Calculated properties

| Crystal | Space group | Case | Functional | Hole mass (harmonic mean over directions) [m_e] |
|---|---|---|---|---|
| Hf2ZrS4Te2 | C2/m | sheet, 2 layers | optB88-vdW | 0.238 |